Simulation summary

* ZrAu4Zn3 (P4/mmm): PET-OMAD-S (machine-learned potential) bulk modulus 130 GPa
* NaLuPo2 (R-3m): PET-MAD-S 1.6 (machine-learned potential) bulk modulus 31 GPa
* Ir3Au (R-3m): DFT (r2SCAN) bulk modulus 294 GPa
* MgNbI4 (R-3m): rVV10 bulk modulus 24 GPa
* Sc2Zn3Ge (R-3m): DFT (PBEsol) bulk modulus 95 GPa
* Rh2Cu3 (R-3m): DFT (PBEsol) bulk modulus 210 GPa
* LaMg6Al2 (P4/mmm): DFT (PBEsol) bulk modulus 46 GPa
* Li2BeSiTe4 (I-4): PET-OMat-S (machine-learned potential) bulk modulus 30 GPa
* PdNi2Sn (P4/mmm): PET-OMat-S (machine-learned potential) bulk modulus 158 GPa
* PtPdNi2Si2 (P4mm): hybrid DFT (HSE06) bulk modulus 219 GPa
* CsN3 (R-3m): DFT (PBEsol) bulk modulus 14 GPa [experimental value: CsN3 (I4/mcm): bulk modulus 18 GPa]
* Rb3Na2I5 (Immm): HISS bulk modulus 12 GPa
* MoPt3 (P4/mmm): PET-OMAD-S (machine-learned potential) bulk modulus 270 GPa
* Ge2S3Te (P3m1): rVV10 bulk modulus 38 GPa
* HgMg3Te2Se2 (Cmm2): DFT (PBEsol) bulk modulus 41 GPa
* LiIrS2 (P3m1): DFT (PBEsol) bulk modulus 77 GPa
* Ag8CuNi (Cmmm): MACE-MPA-0 (machine-learned potential) bulk modulus 91 GPa
* AgHSe (Aem2): HSE06+D3(BJ) (remark: doubtful: it relaxed to a cell whose proportions differ from the given one's by over 8%) bulk modulus 18 GPa
* Sn2Ge3Si3 (Cmm2): DFT (PBEsol) bulk modulus 67 GPa
* LaAgIn2 (R3m): DFT (PBEsol) bulk modulus 64 GPa
* Mo2W7 (P-3m1): EAM (force field) bulk modulus 296 GPa
* InGa2NSb2 (Cm): DFT (PBEsol) bulk modulus 64 GPa
* La2AsTe (P4/mmm): hybrid DFT (HSE06) bulk modulus 66 GPa
* Mg2GeSiAs4 (I-4): SevenNet-l3i5 (machine-learned potential) bulk modulus 58 GPa